Q: What does DFT-PBEsol give for BaN₆ (space group Fddd)?
A: The lowest optical phonon at the zone centre (negative if imaginary) is 51.00 cm⁻¹, the mean electronic relative permittivity is 3.067 and the long-wavelength refractive index (mean over directions) is 1.751.

Task: estimate the DFT-PBEsol result for Ba₄MgTe₅ (space group R-3m).
Answer: long-wavelength refractive index (mean over directions) 2.630

Q: What does DFT-r2SCAN give for AgCl₆Cs₂Rh (space group P-3m1) (biaxially strained by -1% in the (10-10) plane)?
A: The lowest optical phonon at the zone centre (negative if imaginary) is 39.99 cm⁻¹, the mean electronic relative permittivity is 3.199 and the long-wavelength refractive index (mean over directions) is 1.789.

Q: What does r2SCAN+D3(BJ) give for Sn3S2Se4 (space group P3m1)?
A: The mean electron effective mass is 0.37 electron masses.